Computed values

Crystal, Symmetry, Method, Result
LaMgPt2P2, "P-3m1, trigonal", r2SCAN meta-GGA, mean Bader basin volume (La) 20.2 Å³; mean Bader basin volume (Mg) 5.9 Å³; mean Bader basin volume (Pt) 24.3 Å³; mean Bader basin volume (P) 19.2 Å³
Ta2CrPt9, "P4/mmm, tetragonal", r2SCAN meta-GGA, mean Bader basin volume (Ta) 11.6 Å³; mean Bader basin volume (Cr) 10.3 Å³; mean Bader basin volume (Pt) 16.9 Å³
Ag5Al2F12, "C2/m, monoclinic", r2SCAN meta-GGA, mean Bader basin volume (Ag) 18.7 Å³; mean Bader basin volume (Al) 3.1 Å³; mean Bader basin volume (F) 13.6 Å³
YCu2P2, "P-3m1, trigonal", r2SCAN meta-GGA, mean Bader basin volume (Y) 14.5 Å³; mean Bader basin volume (Cu) 13.1 Å³; mean Bader basin volume (P) 21.7 Å³
V2PdPt9, "P4/mmm, tetragonal", r2SCAN meta-GGA, mean Bader basin volume (V) 9.0 Å³; mean Bader basin volume (Pd) 13.9 Å³; mean Bader basin volume (Pt) 16.3 Å³
Rh6Zn5P, "Immm, orthorhombic", r2SCAN meta-GGA, mean Bader basin volume (Rh) 15.5 Å³; mean Bader basin volume (Zn) 10.5 Å³; mean Bader basin volume (P) 11.9 Å³
SrAuIn, "Pnma, orthorhombic", r2SCAN meta-GGA, mean Bader basin volume (Sr) 19.9 Å³; mean Bader basin volume (Au) 32.7 Å³; mean Bader basin volume (In) 26.2 Å³
Ag2ZnScF7, "Imm2, orthorhombic", r2SCAN meta-GGA, mean Bader basin volume (Ag) 20.1 Å³; mean Bader basin volume (Zn) 8.3 Å³; mean Bader basin volume (Sc) 8.1 Å³; mean Bader basin volume (F) 13.9 Å³